Calculated properties

[HSE06] baddeleyite-type HfO2, Li_Hf defect, net spin 3 μB at charge +2 and 2 μB at charge +1 (remark: the same atoms are lower as another defect; the spin is unsure; from an extrapolated curve; such values missed their lab check): Franck–Condon shift dFC in charge state +2, from the geometry of charge state +1 = 1.02 eV, Huang–Rhys factor in charge state +2, starting from the geometry of charge state +1 = 32
[PBEsol (partly with r2SCAN force constants) + T-matrix and Boltzmann transport] beta-Si3N4 [P63/m], Mg on Si's site, charge -2, no free-carrier scattering, 1e20 defects/cm³ (remark: the same calculation in r2SCAN missed its lab check on dopants that give free carriers; the defect's scattering is probably a little low; this method makes the pure crystal's conductivity far too high): avg. phonon-defect scattering rate (ΔIFC only, f = 2 THz) = 1.1 ns⁻¹, avg. phonon-defect scattering rate (ΔIFC only, f = 3 THz) = 12 ns⁻¹, avg. phonon-defect scattering rate (ΔIFC only, f = 4 THz) = 22 ns⁻¹, avg. phonon-defect scattering rate (ΔIFC only, f = 6 THz) = 190 ns⁻¹, avg. phonon-defect scattering rate (ΔIFC only, f = 8 THz) = 170 ns⁻¹, avg. phonon-defect scattering rate (ΔIFC only, f = 12 THz) = 110 ns⁻¹
[ωB97M-V/SMD//B3LYP-D4] the first transition state in the aqueous oxidation of the Si-Ge bond of SiH(OH)2-GeH3 (a cluster model of SiGe) by HO2⁻, 3 further explicit waters, etchant at 1 mol/L, multistep oxidation; at this point: Si-O forms: Si-Ge Wiberg bond order (bond to the leaving group) = 0.88, IAO charge on the central Si atom = 1.26 e, partial charge on the leaving germanium from intrinsic atomic orbital analysis = 0.12 e, Wiberg bond index (WBI) for the incipient Si–O bond = 0.18
[LAK on r2SCAN geometries] low-density a-InGaZnO4 model with ρ = 5.24 g·cm⁻³, O atom (bonded to 3 In and 1 Ga at 1.89 to 2.26 Å), defect-free, quenched sample 6 (remark: such values missed their lab check; a learned potential made the glass): C_Q (e²qQ/h) of ¹⁷O = -2.31 MHz
[transition-state theory on r2SCAN+rVV10] clean (110) surface of tungsten, reaction Hf(NEtMe)4 → Hf(NEtMe)3* + NEtMe* (Hf(NEtMe)4 = tetrakis(ethylmethylamido)hafnium) at a full inhibitor layer of acetic acid (bound by AcOH → C2H3O2* + ½ H2; 7.4 per nm²), less one molecule per cell,, 1.48 nm² cell, gas at 10 Pa (remark: not checked against measurements; from a constrained structure, not a true saddle; the inhibitors move aside, over an unknown barrier; with estimated vibrations): log10 A (s⁻¹), reaction from the adsorbed state, 250 °C = 9.6, log10[k(250 °C)/s⁻¹] for the adsorbed precursor state reacting = -35.7
[RPBE//rev-vdW-DF2] dissociation step *Mo(C2H4)Cl4 → *MoCl4 + *C2H4 on the (110) facet of Mo (remark: no saddle was found on the path): forward barrier on the proposed reaction coordinate, measured from the adsorbed reactant = 0.04 eV
[r2SCAN] amorphous oxide of In and Zn in the atomic ratio 1:3, O atom (bonded to 1 In and 3 Zn; 2.64 Å from the defect) at interstitial H (charge -1; as H on metal; nearest metals Zn at 1.7 Å, Zn at 1.7 Å, Zn at 2.6 Å, In at 3.0 Å and Zn at 3.1 Å) (remark: not checked against measurements; a learned potential made the glass; usually not the lowest form at this charge; includes a lasting rearrangement of the glass; without the cell's charged background, about 0.2 eV higher per unit of positive charge; with the core hole its sign may differ): O 1s binding energy shift without final-state effects, relative to the O average in the defect-free film = -0.48 eV, initial-state contribution to the O 1s binding energy shift, referenced to the same atom with no defect present = -0.17 eV
[r2SCAN] amorphous Ga-Zn oxide (Ga:Zn = 1:2), O atom (bonded to 1 Ga and 2 Zn; 2.81 Å from the defect) at interstitial H (charge -1; as H on metal; nearest metals Zn at 1.7 Å, Zn at 1.7 Å, Zn at 2.6 Å, Ga at 2.6 Å and Zn at 3.4 Å) (remark: such values missed their lab check; a learned potential made the glass; usually not the lowest form at this charge; the sign means little, as η is near 1): C_Q (e²qQ/h) of ¹⁷O = -3.35 MHz, electric field gradient asymmetry parameter = 0.96
[harmonic transition-state theory on optB88-vdW//rev-vdW-DF2] cyclo[C(C)CCC(C)CHCH]_ad → CCCHCHC(C)CC_ad on the (10-15) surface of Ru (remark: the same calculation in rev-vdW-DF2 missed its lab check on barriers): lg(k_fwd/s⁻¹) at 200 °C = 2.2, lg(k_fwd/s⁻¹) at 300 °C = 4.2, lg(k_fwd/s⁻¹) at 400 °C = 5.7, log10 of the reverse rate constant in s⁻¹ at 300 °C = -1.7
[PBEsol on HSE06 geometries] SiO2/Si(111) stack, Si dangling bond (backed by three O) (charge +1; 4.5 Å into the amorphous SiO2 from the interface; nearest its centre are Si at 0.0 Å, O at 1.6 Å and O at 1.6 Å) in a stack (remark: atoms' shifts narrowly missed their lab check; one small model of the interface): initial-state contribution to the defect-induced Si 2p binding-energy shift of an atom 0.0 Å from the defect's center = 3.03 eV, initial-state ΔBE(O 1s) due to the defect (avg. of 2 atoms, lower ΔBE of 2 site types 1.6 Å from defect center) = 2.33 eV, initial-state O 1s BE shift due to the defect for the atom with the higher of 2 distinct values 1.6 Å from its center = 2.44 eV, initial-state contribution to the defect-induced Si 2p binding-energy shift of an atom 2.8 Å from the defect's center = 1.31 eV, defect-induced chemical shift of the silicon 2p binding energy (initial state, one atom, lower-valued of 2 environments at 3.0 Å from the defect centre) = 1.11 eV, initial-state Si 2p BE shift due to the defect for the atom with the higher of 2 distinct values 3.0 Å from its center = 1.24 eV
[HSE06 ΔSCF on r2SCAN+rVV10 geometries] α-cristobalite SiO2(101) with 4.9 single silanols per nm², O atom (in C2H7HfO3; bonded to H and Hf; accepting an H bond from O) of the adsorbed product of the step O-Hf(OMe)3* + H2O → O-Hf(OH)(OMe)2* + MeOH (earlier: Hf(OMe)4 monomer binds at O-H and loses OMe as MeOH), coverage 0.61 per nm² (remark: its lab check passed, but had no case like this; the product may have lower forms): oxygen 1s ionisation energy referred to the adsorbate-free surface's vacuum level after calibration against a single measured line = 537.67 eV, O 1s core-level shift with respect to the substrate line = -0.28 eV
[transition-state theory on HSE06-D3(BJ)//r2SCAN+rVV10 with a ωB97M-V cluster correction] (2×1)-reconstructed Si(001) slab with the remaining surface sites capped by H atoms, reaction SiH2Br2(g) → SiH2Br* + Br* (dissociative adsorption) at the two atoms of one dimer (bare Si and bare Si), 2.36 nm² cell (remark: r2SCAN+rVV10 missed its lab check on barriers): log10 of the rate constant (s⁻¹) for reaction from the adsorbed state at 800 °C = 11.7, log10 of the rate constant (s⁻¹) for reaction from the adsorbed state at 1000 °C = 11.8
[r2SCAN] Mo(110)/bcc-Ta(110) (coincidence interface, interfacial solute: B), one solute atom per 0.63 nm², matched at 9:8 surface cells, rotated by 19.5°, Ta strained by 1.1% and 1.1% (remark: this method missed its lab check; an idealized interface, with no sites tried inside the Ta; an atom of the conductor has entered the other material): Rice-Wang change in work of separation per solute atom, solute on the Ta fracture surface (negative if embrittling) = -1.28 eV, segregation-induced change in ideal work of fracture per unit area, solute ending up on the Ta fracture surface = -0.32 J/m²
[transition-state theory on HSE06-D3(BJ)//r2SCAN+rVV10] GaN(0001) with co-adsorbed H on surrounding sites, reaction GaCH3(g) + NH2* → NH(GaH(CH3))* (insertion in a surface bond) at a surface Ga atom, H on three top atoms in four, a neighbouring Ga bears H, 1.05 nm² cell (remark: not checked against measurements; a higher saddle may lie on the way; the surface rearranged as it relaxed): log rate (base 10, s⁻¹ per free site) with the gas at 1 Torr as the initial state, at 1100 °C = 3.4, log10 of the rate constant in s⁻¹ from the adsorbed state at 700 °C = -0.1, log10 of the rate constant in s⁻¹ from the adsorbed state at 900 °C = 2.1, log10 of the rate constant in s⁻¹ from the adsorbed state at 1100 °C = 3.7
[PBEsol on rescaled r2SCAN geometries] MoSi2 [I4/mmm], freestanding 0.78 nm (001) film, 6 atomic layers, both faces Si-terminated and cut 1.29 Å above the next Mo layer, with 9.7 Cl atoms/nm² adsorbed in an ordered layer on the top face: N(EF) per atom of the conductor = 0.705 states/(eV atom)
[scalar-relativistic r2SCAN] an isolated pair of neutral He and V atoms, lowest electronic state found, positive if the V end is positive: dipole moment with the atoms 0.6 Å apart = 2.48 D, dipole moment with the atoms 0.7 Å apart = 2.50 D, dipole moment with the atoms 0.8 Å apart = 2.19 D, dipole moment with the atoms 0.9 Å apart = 1.67 D, dipole moment with the atoms 1 Å apart = 1.03 D, dipole moment with the atoms 1.1 Å apart = 0.61 D
[rev-vdW-DF2] SiI on Si-terminated CoSi2(111): total net Bader charge summed over the adsorbate atoms = 0.12 e, adsorption-induced work function change at a coverage of one adsorbate per 1.12 nm² = -0.03 eV, top harmonic vibrational frequency of the adsorbed species = 388 1/cm
[r2SCAN+rVV10] (11-20) 180° domain wall in wurtzite Al0.542Sc0.458N, the armchair inversion boundary, one random arrangement of 240 sites: single-domain lattice parameter a = 3.347 Å, c-axis lattice constant of the single-domain state = 4.892 Å
[RPBE//rev-vdW-DF2] reaction Ti(cyclo[CCHCHCHCH])(Cp)* → Ti(Cp)* + cyclo[CCHCHCHCH]* on Si-terminated C54-TiSi2(111) (remark: this method puts whole depositions too far uphill; the surface itself rearranges): surface reaction energy ΔE, each adsorbate in its own cell = -0.14 eV
[PBE0-D3(BJ)/SMD//B3LYP-D4] HF2⁻-induced Si–O scission of Si(OSiH3)2(NH2)-OSiH3 (SiON cluster model) in water, 3 further explicit waters, etchant at 1 mol/L, associative path (remark: this method missed its lab check; in ωB97M-V/SMD it lies below a neighboring minimum, so is no barrier from that side): G(TS1) − G(separated reactants) for Si–F formation at 25 °C = 48.0 kJ mol⁻¹
[r2SCAN] amorphous oxide of Ga and Zn in the atomic ratio 1:5, H atom (neighbours Zn at 1.81 Å (which has 3 O), Zn at 1.83 Å (2 O), Zn at 1.84 Å (3 O); nearest O at 2.83 and 2.91 Å) at an O vacancy holding one H (charge -1; as H on metal; the missing O was bonded to 4 Zn; nearest metals Zn at 1.8 Å, Zn at 1.8 Å, Zn at 2.2 Å, Zn at 2.7 Å and Zn at 3.3 Å) (remark: such values missed their lab check, which had only other elements; a learned potential made the glass; metals trap two of the electrons, and in HSE06 such forms are almost never as stable as charge +1): NQCC C_Q for ²H = -0.038 MHz, electric field gradient asymmetry parameter = 0.14
[r2SCAN] a-InGaZnO (In:Ga:Zn = 3:1:2), O atom (bonded to 2 In and 2 Zn; 3.27 Å from the defect) at interstitial H (charge -1; as a hydroxyl; nearest metals Zn at 2.2 Å, In at 2.5 Å, In at 2.7 Å, Ga at 3.3 Å and Ga at 3.3 Å) (remark: such values missed their lab check; a learned potential made the glass; the structure isn't a minimum in HSE06; it may ionize in a larger cell; metals trap two of the electrons, and in HSE06 such forms are almost never as stable as charge +1; includes a lasting rearrangement of the glass): C_Q (e²qQ/h) of ¹⁷O = -3.24 MHz, electric field gradient asymmetry parameter = 0.68
[r2SCAN] a-InGaZnO (In:Ga:Zn = 4:2:3), 10 non-hydroxyl O atoms (those within 4 Å of the defect) at interstitial H (charge +1; as a hydroxyl; nearest metals In at 2.7 Å, Ga at 2.7 Å, In at 2.8 Å, In at 2.8 Å and Ga at 3.2 Å) (remark: not checked against measurements; a learned potential made the glass; without the cell's charged background, about 0.2 eV higher per unit of positive charge): average initial-state O 1s core-level binding energy shift relative to the same atoms in the defect-free structure = 0.06 eV
[B2GP-PLYP-D3(BJ)//ωB97X-D3(BJ)] gas-phase dissociation Mo(NtBu)Me → MoMe + NtBu (remark: not checked against measurements): BDE(0 K) = 4.45 eV
[harmonic transition-state theory on RPBE//rev-vdW-DF2] dissociation step *CH3CH(CH2)NC(CH3)NC(CH2)CH3 → *CH3C(CH2)NC(CH3)N + *CH3CHCH2 on the (111) facet of Cu: lg(k_fwd/s⁻¹) at 200 °C = 0.6, lg(k_fwd/s⁻¹) at 300 °C = 2.9, lg(k_fwd/s⁻¹) at 400 °C = 4.6, lg(k_rev/s⁻¹) at 300 °C, site-normalised, unit coverages = 0.0
[HSE06 on r2SCAN geometries] a-InGaZnO (In:Ga:Zn = 3:2:1), Ga atom (with a share of the trapped electrons; neighbours O at 1.87, 1.91 and 1.93 Å; nearest metal In at 2.68 Å; 1.56 Å from the defect) at an O vacancy holding one H (charge -1; as H on metal; the missing O was bonded to 3 In and 1 Ga; nearest metals Ga at 1.6 Å, In at 1.7 Å, In at 2.3 Å, In at 2.5 Å and Ga at 3.7 Å) (remark: such values missed their lab check; a learned potential made the glass; it may ionize in a larger cell; metals trap two of the electrons, and in HSE06 such forms are almost never as stable as charge +1): ⁷¹Ga quadrupolar coupling constant C_Q = -20.8 MHz, electric field gradient asymmetry parameter = 0.30
[HSE06] zinc-blende Ge0.5Si0.5, Ba_Si defect, with the pure elements as reservoirs (remark: not converged with the cell's size; not checked against measurements): E_form (EF at midgap) = 2.97 eV, defect charge state q (EF at midgap) = 0.00 e, defect formation energy of the 0 charge state for EF at the valence band edge = 2.97 eV, defect formation energy of the -1 charge state for EF at the valence band edge = 3.71 eV, defect formation energy of the -2 charge state for EF at the valence band edge = 4.66 eV
[TASK] an O vacancy near the interface of amorphous HfO2 on amorphous InGa3Zn2O8, 3.0 Å into the amorphous HfO2 from interface 2, at a site bonded to 3 Hf (remark: one site in one model; not converged with the cell's size; a lower structure may be missing; the same calculation in HSE06 missed its lab check): Hubbard U of the defect level, U_eff, with q = +1 as the middle charge state = -0.27 eV
[DD-r2SCAN] β-SiC, Al_Si defect, in its lowest form at each charge (remark: not checked against measurements): lowest eigenvalue of the elastic dipole tensor in charge state 0 (positive for lattice expansion) = 0.8 eV, second-largest principal component of the elastic dipole tensor for charge state 0 (positive if the defect expands the lattice) = 7.7 eV, maximum eigenvalue of the elastic dipole tensor Pij for q = 0 (positive = expansive) = 7.7 eV
[LC-ωPBE-D3(BJ)/SMD//B3LYP-D4 with no outer waters] aqueous conversion of [Ga(HO2)3(H2O)2] (trigonal bipyramidal, singlet, ligand bound by 3 O, protonated at O ×3) to [Ga(HO2)2(H2O2)(OH)(H2O)] (trigonal bipyramidal, singlet, ligand bound by 2 O and 1 OH, protonated at O ×3 and coordinated O), balanced by liquid water; ligand, in any protonation state: peroxide (remark: not checked against measurements): ΔG° at 25 °C = 3.2 kJ mol⁻¹
[LDA on r2SCAN+rVV10 geometries] unsupported MgO(110) film (NaCl structure, Fm-3m, 10 cation layers), bare (remark: not checked against measurements): specific surface energy (mean of both faces) = 2.5 J/m², energy relative to the bulk rock salt (Fm-3m) phase = 394.6 meV per cation, abs. face-to-face vacuum-level offset = 0.00 eV
[r2SCAN + dilute-defect thermodynamics] LuSi [Cmcm], Si_i defect, in an open site, not as a dumbbell, lowest such form found (remark: not checked against measurements): effective formation energy at 300 °C in the stoichiometric crystal = 3.51 eV, effective formation energy at 300 °C with 0.2 at.% excess Lu = 5.62 eV, effective formation energy at 300 °C with 0.2 at.% excess Si = 2.06 eV